r²SCAN + one-dimensional multiphonon theory with HSE06 coupling run on diamond cubic elemental silicon, N-O pair (N_Si–O_i), total magnetic moment 1 μB for q = 0 and 0 μB for q = -1 (remark: such values missed their lab check badly, and real capture can be far faster) finished: direct multiphonon capture cross-section at 300 K (electron capture at charge 0) = 6.1e-15 cm²
DD-PBE0 on HSE06 geometries run on cubic carbon [No. 227], Be-Mg pair (BeC–MgC), charge +1, spin 1/2, about Cs symmetry, nucleus: C with 4 C at 1.53 to 1.54 Å, 2.38 Å from the atom with the most spin, mean of 2 alike finished: isotropic ¹³C hyperfine coupling a = 20.5 MHz, axial ¹³C hyperfine coupling b (A∥ = a + 2b) = 4.85 MHz, net spin on the atom (in its Voronoi cell) = 0.034 electrons